Calculated properties

1. Si in Fd-3m, interstitial V at the perfect 60° dislocation, Burgers vector 1/2⟨110⟩, line along ⟨110⟩, glide plane (111), core structure: glide set, with a 5/7 ring and its core atoms paired along the line, one defect per 15.4 Å of line: r2SCAN meta-GGA distance from V to its nearest atom (at the core, charge +1) 2.39 Å, Löwdin charge of V (at the core, charge +1) 0.56 e, Hirshfeld moment of V (at the core, charge +1) 1.53 μB, distance of its best site from the core's centre (charge +1) 5.1 Å, excess Voronoi volume of its best site in the clean core (charge +1) -4.3 %